The reaction N-Ta(NtBu)(NEt2)2* + NH3 + NH3 → N-Ta(NtBu)(NH2)(NEt2)* + HNEt2 + NH3 (co-reactant's ligand exchange; following N-H* + Ta(NtBu)(NEt2)3 → N-Ta(NtBu)(NEt2)2* + HNEt2; the grafted Ta is bonded to one NH of the surface) on β-Si3N4(0001) with 6.0 NH2 and 6.0 NH per nm² (1.50 nm² cell) was studied in r²SCAN+rVV10 (remark: not checked against measurements), where its pre-reaction co-adsorption energy of both molecules, negative if bound equals -0.85 eV, its reaction energy from separated reactants to separated products equals 0.24 eV, its overall reaction energy at the most favourable site found (isolated reactants → isolated products) equals 0.15 eV, its reaction energy from isolated reactants to adsorbed products (before desorption) equals -0.27 eV and its energy of desorption of both gaseous products equals 0.51 eV.